Simulation summary

- amorphous InGaZnO4 cooled from the melt at 3 K/ps, O atom (bonded to 1 In and 2 Ga; 3.56 Å from the defect) at an O vacancy holding one H (charge -1; as H on metal; the missing O was bonded to 1 In, 1 Ga and 2 Zn; nearest metals Zn at 1.6 Å, Zn at 1.9 Å, Ga at 2.2 Å, In at 2.6 Å and Ga at 3.0 Å): HSE06 on r2SCAN geometries (remark: such values missed their lab check; a learned potential made the glass; metals trap two of the electrons, and in HSE06 such forms are almost never as stable as charge +1; the sign means little, as η is near 1) ¹⁷O C_Q 2.43 MHz